At the rev-vdW-DF2 level, pseudomorphic nickel on gold (100) (remark: the same calculation in r2SCAN+rVV10 missed its lab check on wetting; the program warned about an electronic state) shows a binding energy per atom of the first monolayer against free atoms (positive if bound) of 3.92 eV.